Calculated properties

PBEsol predicts that Zn on the Hg site in ordered Mg0.75Hg0.25Se [Pmn2_1] (1 in 4) has a substitution energy of -0.88 eV.
SG4 gives the (100) surface of LaRu2SiAs [I4mm] (8.4 Å film) a density of states within about 0.2 eV of the Fermi level of 0.526 states/eV per atom.
r2SCAN+SOC gives a neutral B interstitial in Y6Ge2As3Se [P-1] (36-atom cell) a density of states within about 0.4 eV of the Fermi level of 0.227 states/eV per atom.
N12 gives ordered LaGa0.5Al2.5 [Amm2] (remark: doubtful) a density of states within about 0.2 eV of the Fermi level of 0.317 states/eV per atom.